Calculated properties

compound, space group, theory, remark, result
C12H32N2O9, "C2, No. 5", r²SCAN+rVV10, -, mh* along a 8.3 m_0; hole mass along the b-axis 15 m_0
PrBO3, Pnma, r2SCAN meta-GGA, -, bulk modulus B0 121 GPa
BaO2, "C2/c, No. 15", r2SCAN meta-GGA, -, mean atoms-in-molecules (AIM) basin volume for Ba 22.8 Å^3; mean atoms-in-molecules (AIM) basin volume for O 13.4 Å^3
Zr2CoNi, Amm2, r2SCAN meta-GGA, -, bulk modulus B0 138 GPa
ordered HgTe0.5Se0.5, "R3m, No. 160", r²SCAN+rVV10, -, Hg-5d N(EF) per eV per Hg atom 0.003; Te-5s N(EF) per eV per Te atom 0.00; Te-5p N(EF) per eV per Te atom 0.051; Se-4p N(EF) per eV per Se atom 0.012
LiMgPtSb, "F-43m, No. 216", r2SCAN meta-GGA, -, V/N 17 Å³/atom
ZrFe2P2, "P-3m1, No. 164", r2SCAN meta-GGA, -, reflectivity (450 nm) 44 %; reflectivity (550 nm) 44 %; reflectivity (633 nm) 47 %; reflectivity (650 nm) 48 %
ZrAuGaAl, "Pmmm, No. 47", r2SCAN meta-GGA, "metallic, and in good metals electrons carry most of the heat", K/G 2.13; longitudinal acoustic velocity 4.74 km s⁻¹; transverse sound velocity 2.55 km s⁻¹; Debye sound velocity vD 2.84 km s⁻¹; Debye temperature TD 327 K; lower limit of lattice thermal conductivity 0.81 W/m-K
YSc2AlO, P4/mmm, r2SCAN meta-GGA, -, "unscreened Drude plasma frequency ħω_p 3.83 eV; lowest plasmon energy ħω_pl 9.11 eV; solar absorptance αs (opaque) 47 %; daylight transmittance of a 10 nm film 22 %; width of the photon-energy range with hyperbolic dispersion 0.00 eV; mean ε2 over 800–2500 nm (interband only, no Drude term) 13"
Mg2InTaO6, "R3, No. 146", r2SCAN meta-GGA, -, C15 -5.4 GPa
Sc5Mg2Ag2Zn, "P4/mbm, No. 127", r2SCAN meta-GGA, -, "lightness (L*) 80; a* -1; b* value 4; CIE 1976 a,b chroma 4"
Ag2PbInCl8, P2/m, r²SCAN+rVV10, -, total magnetic moment per atom 0.1 μB/atom